Simulation summary

[r2SCAN+U] Na₂CdMnCl₆ (space group R3, no. 146): cell volume per atom = 23.7 A^3/atom
[r2SCAN meta-GGA] Zr₄CAs₂N (space group P3̄m1, no. 164): cell volume per atom = 16.2 A^3/atom
[r2SCAN+rVV10] Ba₆RhAu (space group C2/m, no. 12): ωp = 1.99 eV, vF,rms = 3.32 ×10⁵ m/s, figure of merit ρ0λ = 43.2 ×10⁻¹⁶ Ω m², minimum plasma frequency = 1.53 eV, ħω_p (max) = 2.29 eV, resistivity × MFP along the best axis = 33.7 ×10⁻¹⁶ Ω m²
[r2SCAN meta-GGA] MoPd₂Zn (space group P4/mmm, no. 123): dNN(Pd–Zn) = 2.64 Å, minimum Mo–Mo interatomic distance = 2.77 Å
[r2SCAN+rVV10] HfI₂Br₂ (space group P2/c, no. 13): effective mass of electrons = 3.10 mₑ
[r2SCAN meta-GGA] Fr₄Mg₃H₁₀ (space group Cmce, no. 64): avg. Bader charge (Fr) = 0.78 e, avg. Bader charge (Mg) = 1.65 e, avg. Bader charge (H) = -0.81 e
[r2SCAN+rVV10 shifted to the HSE06 gap] NaGaSeS (space group I2₁2₁2₁, no. 24): refractive index along the a axis at 589 nm = 2.32, real part of the refractive index for E ∥ b at 589 nm = 2.33, refractive index along the c axis at 589 nm = 2.26
[r2SCAN meta-GGA] Ca₂MgAu₃Ge₄ (space group P4̄m2, no. 115): Vzz at the Ca nucleus = 1.56 ×10²¹ V/m², ηQ(Ca) = 0.26, size of the Ca NMR quadrupolar coupling CQ = 1.54 MHz, highest Ca NQR frequency = 0.328 MHz, Vzz at the Mg nucleus = -0.76 ×10²¹ V/m², ηQ(Mg) = 0.00
[r2SCAN meta-GGA] Mg₆IrBi₂ (space group P6̄2m, no. 189): Im ε_inter at ħω = 3 eV = 12, Im ε_inter at ħω = 5 eV = 6.5
[r2SCAN+rVV10] YBi₃Te₆ (space group P2₁/m, no. 11): effective mass mn* for electrons 12° away from [101̄] = 0.33 mₑ, effective mass mn* for electrons 13° away from [101] = 1.1 mₑ, conduction-band effective mass along b = 1.8 mₑ
[r2SCAN meta-GGA] Pt₃Si (space group I4/mcm, no. 140): bare intraband plasma frequency ħω_p = 2.58 eV, minimum unscreened plasma energy over polarizations = 2.25 eV, lowest plasmon energy ħω_pl = 18.16 eV, solar absorptance αs (opaque) = 43 %, fraction of daylight transmitted by a 10-nm-thick film = 18 %, spectral width of the indefinite-permittivity range = 0.00 eV
[r2SCAN meta-GGA] CrB₄ (space group Immm, no. 71): Vzz at the Cr nucleus = 7.27 ×10²¹ V/m², ηQ(Cr) = 0.77, size of the Cr NMR quadrupolar coupling CQ = 26.4 MHz, highest Cr NQR frequency = 14.4 MHz, Vzz at the B nucleus = -0.96 ×10²¹ V/m², ηQ(B) = 0.42
[r2SCAN meta-GGA] Ca₂Ir₂Si₂B (space group C2/m, no. 12): Im ε_inter at ħω = 3 eV = 12, Im ε_inter at ħω = 5 eV = 8.1
[r2SCAN meta-GGA] ScCr₂B₄ (space group Immm, no. 71): net magnetization = 0.00 μB per atom
[r2SCAN meta-GGA] ZrCu₃Zn₉ (space group C2/m, no. 12): Vzz at the Zr nucleus = 2.70 ×10²¹ V/m², ηQ(Zr) = 0.60, size of the Zr NMR quadrupolar coupling CQ = 11.5 MHz, highest Zr NQR frequency = 3.25 MHz
[r2SCAN meta-GGA] hexagonal Mn₃Ge: absorption cross section per unit volume of a small sphere in water from 400 to 700 nm = 14 μm²/μm³, absorption cross section per unit volume of a small sphere in water from 700 to 1350 nm = 5.2 μm²/μm³
[r2SCAN meta-GGA] Y₃CuAl₅ (space group P6̄2m, no. 189): reflection dip wavelength λ_dip = 390 nm, reflectance at the local minimum of the reflection spectrum = 51 %
[HSE06 hybrid DFT] CaPd₅Si₃ (space group Pnma, no. 62): calculated band gap = 0.00 eV
[r2SCAN shifted to the HSE06 gap] MgPtO₃ (space group R3c, no. 161): long-wavelength refractive index = 2.61, ion-clamped dielectric constant = 6.80, n(589 nm) = 2.82, Δn(λ → ∞) = 0.073, birefringence Δn at 589 nm = 0.098, Abbe coefficient = 8.7
[r2SCAN+U+rVV10] BaMnBr₆ (space group C2/c, no. 15): 5p orbital population per Ba atom (occupied states) = 6.0, occupied Ba 5p band centre relative to the VBM = -11.56 eV, 3d orbital population per Mn atom (occupied states) = 5.2, occupied Mn 3d band centre relative to the VBM = -4.04 eV, 4p orbital population per Br atom (occupied states) = 5.4, occupied Br 4p band centre relative to the VBM = -1.72 eV
[r2SCAN meta-GGA] Mg₃Ir₄Al (space group P4/mmm, no. 123): average Bader volume per Mg atom = 4.7 Å³, average Bader volume per Ir atom = 24.1 Å³, average Bader volume per Al atom = 4.3 Å³
[HSE06 hybrid DFT] Cs₃BSe₃O₁₂ (space group P2₁/c, no. 14): calculated Eg (direct) = 5.53 eV, calculated Eg (with SOC) = 5.53 eV
[r2SCAN meta-GGA] Ni₂GaSi₃ (space group C222₁, no. 20): maximum ρλ over the transport axes = 31.0 ×10⁻¹⁶ Ω m²
[r2SCAN meta-GGA] BaRhIrGa2 (space group P4/nmm): cell volume per atom = 20.1 A^3/atom
[r2SCAN meta-GGA] TiFe₄Au (space group F4̄3m, no. 216): avg. Bader charge (Ti) = 1.40 e, avg. Bader charge (Fe) = -0.10 e, avg. Bader charge (Au) = -1.01 e
[r2SCAN meta-GGA] Gd₃NiPdAgIn₃ (space group P6̄, no. 174): dNN(Ni–In) = 2.70 Å, dNN(Ag–In) = 2.95 Å, dNN(Pd–In) = 2.97 Å, dNN(Gd–Pd) = 2.98 Å
[r2SCAN+rVV10] ordered Rb₀.₅K₁.₅AgBi (space group Pm, no. 6): hole effective mass mh* normal to the (001) plane = 1.9 mₑ, effective hole mass parallel to b = 2.0 mₑ, hole effective mass along the a axis = 3.1 mₑ
[r2SCAN+rVV10] RbPuSeS (space group R3m): Pu spin moment magnitude (with SOC) = 4.59 μ_B, net μ_spin (SOC) = 4.85 μB per formula unit
[r2SCAN meta-GGA] Ba₂Sr₅Ca₄ (space group C2/m, no. 12): avg. Bader charge (Ba) = 0.42 e, avg. Bader charge (Sr) = 0.65 e, avg. Bader charge (Ca) = -1.03 e
[r2SCAN meta-GGA] Li₄Zn(NH₂)₆ (space group C222₁, no. 20): modulus of rigidity = 16.2 GPa, Young's modulus = 39.0 GPa, lateral contraction ratio ν = 0.21, mass density = 1.68 g/cm^3, bulk modulus = 21.8 GPa, AU = 0.21
[r2SCAN meta-GGA] CaMnSb₃ (space group Pbcm, no. 57): N(EF) = 0.23 per eV per atom
[HSE06 hybrid DFT] C₇H₁₀O₄S₂ (space group Cc, no. 9): calculated Eg (direct) = 4.39 eV, calculated Eg (with SOC) = 4.36 eV